First-principles data

LDA gives CdPb₂S₃ (No. 164) a directionally averaged hole effective mass (harmonic mean) of 0.411 m0, a G_Hill of 30.50 GPa, an E_VRH of 80.26 GPa, a second-order elastic constant C11 of 110.8 GPa and a second-order elastic constant C12 of 52.86 GPa.
PBEsol predicts that LiCuGa2S4 (I-42m) has a max. Γ phonon freq. (computed cell) of 423.9 cm^-1.
PBEsol predicts that Ti₆P (No. 162) (remark: without LO-TO splitting) has a highest-frequency Γ mode without LO–TO splitting of 479 cm^-1.
r²SCAN gives Hg3Zn3Se4Te2 (Cm) (at 2 GPa) a longest Zn bond length in the first coordination shell of 2.628 Å and a dilatation ΔV/V of -3.525 %.
PBEsol predicts that GeInF₅ (No. 15) (remark: doubtful: it relaxed to a cell whose proportions differ from the given one's by over 8%) has an average electron effective mass of 0.67 m0.
PBEsol+D3 predicts that BeMgCd2Te2Se2 (Cmm2) (remark: doubtful: it includes the strain energy of another functional's geometry) has a ΔE_mix vs. P4̄2m BeMgCd₂Te₄ and P4̄2m BeMgCd₂Se₄ of 20.14 meV/atom.
rVV10 gives Ta₃WSe₄Te₄ (No. 156) an average volume per atom of 25.0 Å³/atom.
PBEsol gives CuScHf (No. 123) (remark: without LO-TO splitting) a highest-frequency Γ mode without LO–TO splitting of 197 cm^-1.
r2SCAN+rVV10 gives MoRb₂I₄Br₂ (No. 139) a ΔHf of -1.31 eV atom⁻¹.
PBEsol gives Al₂In₃P₅ (No. 119) a second-order elastic constant C13 of 58.33 GPa, a second-order elastic constant C33 of 104.3 GPa, a second-order elastic constant C44 of 47.96 GPa, an isotropic Poisson ratio (VRH) of 0.288, a Vickers hardness (empirical model) of 5.542 GPa and a longitudinal sound velocity vl (polycrystalline) of 5.594 km s⁻¹.
PBEsol predicts that Au₃AgSr₄P₂Sb₂ (No. 44) has an average volume per atom of 25.0 Å³/atom.
PBEsol gives CuNa₄I₅ (No. 71) a calculated lowest direct bandgap of 1.583 eV.
PBEsol predicts that Sn₂AsTe (No. 166) has a near-Fermi-level density of states (DOS, window half-width ≈ 0.2 eV) of 0.564 states/eV per atom.
HSE06 predicts that Nb₃TaAs₄ (No. 5) has a calculated energy band gap of 0.00 eV.
HSE06 predicts that Ti3S5Se (Cm) (remark: doubtful: it includes the strain energy of another functional's geometry) has a ΔHf of -1.44 eV atom⁻¹.
HSE06 gives AgLi₃Cl₄ (No. 160) a calculated lowest direct bandgap of 4.183 eV.
r2SCAN+SOC predicts that CdMg₂ (No. 15) has a ΔHf of -0.07 eV atom⁻¹.
HSE12s predicts that Ti2CuAl9 (P-3m1) has a near-Fermi-level density of states (DOS, window half-width ≈ 0.4 eV) of 0.332 states/eV per atom.
PBEsol predicts that AlPdRh₂ (No. 139) has a ΔHf of -0.43 eV atom⁻¹.
LDA gives CaTlSeI (R3m) a second-order elastic constant C13 of 21.16 GPa, a second-order elastic constant C33 of 45.95 GPa, a second-order elastic constant C44 of 16.05 GPa and an isotropic Poisson ratio (VRH) of 0.293.
PET-OMat-S (machine-learned potential) predicts that AgCu2Pt (I-4m2) has a B0 of 148 GPa.
PBEsol gives B4PAs2Sb (Pmm2) an average electron effective mass of 0.30 m0.
N12 predicts that Nb2PtPd (I4/mmm) (on the lattice of Nb2PtNi) has a near-Fermi-level density of states (DOS, window half-width ≈ 0.2 eV) of 0.679 states/eV per atom and a mean carrier speed at the Fermi energy of 5.621 10⁵ m/s.
HISS predicts that PdSc₂Mg₂ (No. 139) has an average volume per atom of 21.4 Å³/atom.
r²SCAN predicts that trihafnium tetranitride (No. 12) (-0.75% biaxial strain in the (001) plane) (remark: without LO-TO splitting) has a highest-frequency Γ mode without LO–TO splitting of 773 cm^-1.
HSE06 gives In₃BP₃Sb (No. 156) (on the lattice of Ga3BP3Sb) a lowest q = 0 optical phonon frequency ν_opt (minus sign if imaginary) of -87.72 cm^-1.
WC gives CaZnSn (F-43m) a near-Fermi-level density of states (DOS, window half-width ≈ 0.2 eV) of 0.137 states/eV per atom.
PBEsol predicts that Zr₃ZnO (No. 221) has a near-Fermi-level density of states (DOS, window half-width ≈ 0.4 eV) of 0.906 states/eV per atom and a max. Γ phonon freq. (computed cell) of 540.1 cm^-1.
PBEsol gives NbTi₇C₄ (No. 160) a second-order elastic constant C33 of 306.6 GPa, a second-order elastic constant C44 of 63.58 GPa, an isotropic Poisson ratio (VRH) of 0.291, a longitudinal sound velocity vl (polycrystalline) of 6.976 km s⁻¹, a vt (polycrystal) of 3.790 km s⁻¹ and a θD from the mean sound velocity of 533.7 K.
r2SCAN+rVV10 gives TiZrHfTe₃S₃ (No. 1) (remark: doubtful: it includes the strain energy of another functional's geometry) a ΔE_mix vs. R3 HfZrTiS₆ and R3 HfZrTiTe₆ of 14.15 meV/atom.
LDA predicts that La4Pt4MgCd (C2/m) has a near-Fermi-level density of states (DOS, window half-width ≈ 0.4 eV) of 0.717 states/eV per atom.
r²SCAN predicts that RbY2InS4 (P-6m2) has a static dielectric constant of 17.9.